We ran r²SCAN on the neutral V(La) defect (next to 2 P, 3 S and 1 Si) in La6SiP2S3 (C2/m) (36-atom cell, from the pure elements) and found that its formation energy is 4.29 eV.
We ran r2SCAN+rVV10 on the neutral V(Co) defect in Ru2CoNi3Al6 (P3m1) (48-atom cell, from the pure elements) and found that its formation energy is 1.21 eV.
We ran HSE on the neutral V(Cl) defect in a sheet of CaOCl (24-atom cell, from the pure elements) and found that its formation energy is 2.68 eV.
We ran r²SCAN on the neutral V(Ca) defect (site 1 of 3) in Ca3Y (P4/nmm) (32-atom cell, Ca-rich) and found that its formation energy is 1.32 eV.
When the neutral V(Cu) defect (13-fold site) in Au4Cu3 (I4/mmm) (35-atom cell, Cu-rich) is calculated with GGA-PBEsol, the formation energy is 0.69 eV.
We ran HSE on the neutral V(Pd) defect (site 2 of 3) in Y4Pd3Ge (Pmm2) (32-atom cell, from the pure elements) (remark: doubtful: it includes the strain energy of another functional's geometry) and found that its formation energy is 2.27 eV.
We ran HSE on the neutral Pd(Zr) defect in Hf3Zr3PdSb2 (P31m) (27-atom cell, from the pure elements) (remark: doubtful: it includes the strain energy of another functional's geometry) and found that its formation energy is 1.37 eV.
We ran LDA on the neutral V(Sc) defect (14-fold site) in Sc3CoAg2 (Cmmm) (36-atom cell, from the pure elements) (remark: doubtful: it includes the strain energy of another functional's geometry) and found that its formation energy is 2.07 eV.